Na$_2$B$_3$N$_3$S in P321, trigonal was studied in r2SCAN+rVV10, where its ρ equals 2.01 g/cc, its energy relative to the most stable decomposition products equals 76 meV atom⁻¹ and its cohesive energy per atom equals 5.58 eV/atom.
Ge-doped Si(001) with −3% applied strain in Sb ambient (Δμ_Sb = −0.57 eV) was studied in LDA, where its E$_{surf}$ equals 1.12 J/m², its Δμ at which the surface clears equals -0.830 eV and its distance to the nearest boundary in the phase diagram equals 0.26 eV.
Rb2Cd2O3 in P21/c was studied in HSE06, where its calculated VBM–CBM gap equals 2.00 eV.
the osmium (0001) facet at a temperature of 25 °C, a pressure of 10000 Pa and a strain of +2% was studied in RPBE, where its energy change of the most favourable swap with the second atomic layer equals 0.00 eV and its barrier to reaction between OH and H equals 0.86 eV.